PBEsol gives Hf2PtGe (space group No. 11) (biaxially strained by +1.5% in the (001) plane) an electronic density of states near the Fermi level (within about 0.2 eV) of 0.656 states/eV per atom, an energy relative to the unstrained structure of 5.157 meV per atom and an average in-plane normal stress (+ tensile, − compressive) of 2.790 GPa.

HSE06 predicts that CrV3P4 (space group Pm) (-1% biaxial strain in the (001) plane) (remark: doubtful: the average over energy may be far from the value at the Fermi level itself, and can even change the other way) has an electronic density of states near the Fermi level (within about 0.2 eV) of 0.356 states/eV per atom.

HSE06 predicts that Mo3Co2Ni (space group No. 187) (at the lattice parameters of Mo3Ru2Ni) has an electronic density of states near the Fermi level (within about 0.2 eV) of 0.634 states/eV per atom, a spin polarization near the Fermi level of 12.12 % and a largest atomic spin magnetic moment of 2.051 μ_B.

PBEsol+SOC gives UFeGa5 (space group No. 123) an electronic density of states near the Fermi level (within about 0.2 eV) of 0.947 states/eV per atom, a largest atomic spin magnetic moment of 0.759 μ_B and a maximum on-site orbital magnetic moment (absolute value) of 0.780 μ_B.